At the PBE0-D3(BJ)//ωB97X-D3(BJ) level, the gas-phase dissociative electron attachment e⁻ + AlMe3(NH3) → AlMe3⁻ + NH3 (remark: not checked against measurements) shows a thermochemical threshold E$_{th}$(0 K) of 0.99 eV.
At the RPBE on rev-vdW-DF2 geometries level, one gold atom on an unsupported 1H-phase NbS$_{2}$ monolayer with one sulfur vacancy on the upper side (remark: not checked against measurements) shows an activation energy for passing through the sheet from above, starting from the landing site of 3.09 eV and an E$_{b}$(bottom→top) through the sheet, referenced to the landing site of 3.09 eV.